Task: estimate the PBE+rVV10L result for Hf2WNbGe8 (space group Pmmm, no. 47).
Answer: energy of formation -0.2 eV/atom

Task: estimate the MACE-MPA-0 (machine-learned potential) result for K2SbNbO6 (space group Pmm2).
Answer: lowest optical phonon at the zone centre (negative if imaginary) -108.3 cm⁻¹

Task: estimate the DFT-PBEsol result for intermetallic WRuIr<sub>2</sub> (space group No. 25) (-1% strain applied along the [001] axis).
Answer: volume 14 Å³/atom

Task: estimate the LDA (VWN) result for WSiC<sub>2</sub> (space group No. 156) (+0.75% (0001) biaxial strain).
Answer: calculated band gap 0.0 eV

Task: estimate the DFT-PBE result for 8H-zinc sulfide (-3% (0001) biaxial strain).
Answer: strain normal to the (0001) plane 1.867 %

Q: What does PBE0 give for scandium arsenate (space group No. 82) (constrained to the ScPO<sub>4</sub> lattice)?
A: The calculated smallest direct gap is 7.202 eV.

Task: estimate the MACE-MPA-0 (machine-learned potential) result for intermetallic CoZn (space group No. 187).
Answer: volume 12 Å³/atom

Task: estimate the DFT-PBEsol result for LuVO3 (space group Pm-3m).
Answer: density 8.575 g/cm³, mean distance to the nearest neighbour 2.034 Å, lattice constant a 3.757 Å and mean distance from the Lu site to its 12 nearest neighbours 2.657 Å

Task: estimate the PBE+D3(BJ) result for Ga<sub>8</sub>P<sub>5</sub>As<sub>3</sub> (space group No. 6).
Answer: energy of formation -0.4 eV/atom

Q: What does DFT (LDA) give for intermetallic FePtNi (space group No. 156)?
A: The density of states within about 0.2 eV of the Fermi level is 0.911 states/eV per atom, the mean Fermi velocity is 3.828 10⁵ m/s, the spin polarisation near the Fermi level is -51.79 % and the largest spin moment on one atom is 2.677 μB.

Task: estimate the DFT (r2SCAN) result for 2H-silver indium oxide (-1% (0001) biaxial strain) (remark: doubtful).
Answer: hole mass (harmonic mean over directions) 1.696 m_e

Q: What does B3LYP give for Ag2S (space group Fm-3m) (remark: doubtful: the k-mesh, or the interpolation on it, may be too coarse)?
A: The calculated smallest direct gap is 0.422 eV.
In the lab, Ag2S (monoclinic, P21/c) shows a band gap of 1.0 eV.